Ti2FeIr2CuGa2 (space group P-4m2) was studied in DFT-r2SCAN, where its magnetic moment equals 0.18 Bohr magnetons per atom. Within DFT-HSE06, antifluorite K2ReCl6 (space group Fm-3m) (+1.5% uniaxial strain along [001]) (remark: not the ground state) is found to have a magnetic moment of 0.33 Bohr magnetons per atom. HgCoC4N4Se4 (space group I-4) ((001) in-plane biaxial strain of +1.6%) was studied in WC, where its magnetic moment equals 0.21 Bohr magnetons per atom. Within DFT-r2SCAN, wolframite-type nickel molybdate ((001) in-plane biaxial strain of -3%) is found to have a magnetic moment of 0.33 Bohr magnetons per atom. Mn2FePtNi2 (space group P4mm) was studied in optB88-vdW, where its magnetic moment equals 1.95 Bohr magnetons per atom. Within DFT-PBEsol, TaIrCoZn (space group F-43m) is found to have a magnetic moment of 0.24 Bohr magnetons per atom. Na2Co2O3F2 (space group C2) was studied in DFT-r2SCAN, where its magnetic moment equals 0.00 Bohr magnetons per atom. TiReS4 (space group P-3m1) (4 GPa) was studied in DFT-r2SCAN, where its magnetic moment equals 0.12 Bohr magnetons per atom. Within DFT-r2SCAN, CoRhF6 (space group R-3) is found to have a magnetic moment of 0.50 Bohr magnetons per atom. Ni10HgAu (space group C2/m) was studied in DFT-PBEsol, where its magnetic moment equals 0.42 Bohr magnetons per atom. Within PBEsol+SOC, CrC2 (space group P6/mmm) (remark: not the ground state) is found to have a magnetic moment of 0.69 Bohr magnetons per atom. Gd4BiSbN4 (space group P4/mmm) was studied in DFT-HSE06, where its magnetic moment equals 2.45 Bohr magnetons per atom. Within r²SCAN+SOC, Mn3S2Se (space group P63mc) is found to have a magnetic moment of 2.50 Bohr magnetons per atom. Fe4CoPdNi2 (space group I4/mmm) was studied in DFT-PBEsol, where its magnetic moment equals 1.71 Bohr magnetons per atom. Within SOGGA11, CoC4N2H4Cl2 (space group Cmmm) is found to have a magnetic moment of 0.08 Bohr magnetons per atom. Within DFT (LDA), UCoP2 (space group I4/mmm) is found to have a magnetic moment of 0.20 Bohr magnetons per atom.